Computed values

RPBE//r2SCAN+rVV10 gives the removal of one surface atom as SiF4(g) on α-quartz SiO2(0001) with 9.7 F per nm², after adsorption of 4.2 HF per nm² (1.44 nm² cell) (remark: not checked against measurements; a rebuilt layer, which a real surface needn't reach; an upper bound) an energy required for removal at the least strongly held site found, any ligands being taken from the surface of 0.17 eV. ωB97M-V/SMD//B3LYP-D4 gives the cleavage of the Si–H bond in the silicon cluster model Si(SiH3)3–H by HF in aqueous solution (1 further explicit water, etchant at 1 mol/L, direct path with no adduct) (remark: this method missed its lab check) a Gibbs energy of activation at 25 °C taken as the largest increase from the reactants or any preceding minimum of 153.4 kJ mol⁻¹, a log10 of the Eyring rate constant per bond (s⁻¹) at 25 °C and 1 M etchant of -14.1 and a common logarithm of the per-bond second-order rate constant k2 in L mol⁻¹ s⁻¹ (Eyring theory, 25 °C, infinite dilution) of -14.1. binary-encounter-Bethe (BEB) theory on G0W0 levels//ωB97X-D3(BJ) gives gaseous BeCl (name: beryllium monochloride) (remark: not checked against measurements) a kiz (Maxwellian, Te = 2 eV) of 2.4e-16 m³/s, a kiz (Maxwellian, Te = 3 eV) of 1.7e-15 m³/s, a kiz (Maxwellian, Te = 5 eV) of 9.9e-15 m³/s and a kiz (Maxwellian, Te = 10 eV) of 4.6e-14 m³/s. HSE06 on r2SCAN geometries predicts that an O atom (bonded to 3 In and 1 Zn; 3.98 Å from the defect) at an O vacancy (charge +2; the missing O was bonded to 4 In; nearest metals In at 2.1 Å, In at 2.2 Å, In at 2.5 Å, In at 2.7 Å and In at 3.0 Å) in amorphous In-Ga-Zn-O (In:Ga:Zn = 10:1:1) (remark: such values missed their lab check; a learned potential made the glass; includes a lasting rearrangement of the glass) has a C_Q(¹⁷O) of 2.13 MHz.